DFT results

one Li atom on a free-standing octahedral (1T) PtSe2 monolayer missing one Se atom from the upper face and a nearest Se atom from the lower face, relaxed adsorption geometry
functional: r2SCAN+rVV10
remark: this method missed its lab check
distance from the sheet's mid-plane: 1.91 Å

single Ca atom on freestanding pristine hexagonal bilayer SiO2, at the energy maximum along the penetration reaction coordinate
functional: r2SCAN+rVV10
distance from the sheet's mid-plane: 0.00 Å
Bader charge of Ca: 1.08 e
Hirshfeld moment of Ca: 0.34 μB
net spin moment: 0 μB
shortest Ca-O distance: 2.87 Å
shortest Ca-Si distance: 3.44 Å

lone rhenium atom on a free-standing one-layer 1H-MoS2 membrane with a small pore of two neighbouring missing S columns, relaxed adsorption geometry
functional: r2SCAN+rVV10
remark: this method missed its lab check
distance from the sheet's mid-plane: 1.31 Å

one Ru atom on free-standing monolayer 1H-MoS2 with one Mo vacancy, at the transition state for passing through
functional: r2SCAN+rVV10
distance from the sheet's mid-plane: 2.00 Å
Bader charge of Ru: 0.61 e
Hirshfeld moment of Ru: 1.09 μB
net spin moment: 2 μB
shortest Ru-S distance: 2.17 Å
deformation energy of the sheet: 0.51 eV

single Ni atom on freestanding graphene with a divacancy whose 4 edge carbons each bind a single H, at the energy maximum along the penetration reaction coordinate
functional: r2SCAN+rVV10
distance from the sheet's mid-plane: 0.90 Å
Bader charge of Ni: 0.50 e
Hirshfeld moment of Ni: 0.00 μB
net spin moment: 0 μB
shortest Ni-H distance: 1.64 Å
shortest Ni-C distance: 1.88 Å

one potassium atom on free-standing graphene with a six-atom hole (one ring) whose 6 rim atoms are replaced by nitrogen, relaxed adsorption geometry
functional: r2SCAN+rVV10
remark: this method missed its lab check
distance from the sheet's mid-plane: 0.00 Å

isolated Sr atom on a suspended pristine 1T-HfSe2 monolayer, at the energy maximum along the penetration reaction coordinate
functional: r2SCAN+rVV10
distance from the sheet's mid-plane: 0.28 Å
Bader charge of Sr: 1.36 e
shortest Sr-Se distance: 2.87 Å
shortest Sr-Hf distance: 2.93 Å
deformation energy of the sheet: 4.94 eV

lone magnesium atom on a free-standing one-layer 1H-MoSe2 membrane with a small pore of two neighbouring missing Se columns, at its energetically most favourable site
functional: r2SCAN+rVV10
distance from the sheet's mid-plane: 1.99 Å
Bader charge of Mg: 1.54 e
Hirshfeld moment of Mg: 0.00 μB
net spin moment: 0 μB
shortest Mg-Se distance: 2.59 Å
shortest Mg-Mo distance: 2.73 Å